First-principles data

When HfMoCN (P3m1) is calculated with DFT (PBEsol) (remark: without LO-TO splitting), the highest-frequency Γ mode without LO–TO splitting is 717 cm-1.